Simulation summary

C₄H₇BrINSe₂ (#9), same cell size and shape as C₄H₇BrINS₂ by DFT-PBEsol (remark: doubtful) -> directionally averaged hole effective mass (harmonic mean) 2.581 m0
K₃Na₂AuO₂Te (#115), (001) biaxial strain, ε = -2% by DFT-PBEsol -> directionally averaged hole effective mass (harmonic mean) 1.321 m0, energy difference ΔE with respect to the unstrained lattice 4.082 meV atom⁻¹, mean biaxial stress (tension positive) -1.198 GPa
Ga₂Al₂NP₃ (#8), (100)-plane biaxial strain: +2%, cell clamped out of plane by DFT (LDA) -> directionally averaged hole effective mass (harmonic mean) 0.230 m0
ruthenocene (C₁₀H₁₀Ru), +4.5% [100]/[001] shear strain by r²SCAN+D3(BJ) -> directionally averaged hole effective mass (harmonic mean) 5.192 m0, energy difference ΔE with respect to the unstrained lattice 0.482 meV atom⁻¹, τ_shear 0.382 GPa
Cs2GeCl5Br (I4mm) by r²SCAN+D3(BJ) (remark: doubtful) -> directionally averaged hole effective mass (harmonic mean) 1.547 m0
wurtzite MgTe (P63mc) by DFT-PBEsol -> directionally averaged hole effective mass (harmonic mean) 0.443 m0
In₃AlP₃As (#156), (0001) biaxial strain, ε = -2.25% by DFT-r2SCAN -> directionally averaged hole effective mass (harmonic mean) 0.226 m0, energy difference ΔE with respect to the unstrained lattice 12.47 meV atom⁻¹, mean biaxial stress (tension positive) -3.636 GPa
Ag₄Cl₂IBr (#82) by DFT-PBEsol -> directionally averaged hole effective mass (harmonic mean) 0.551 m0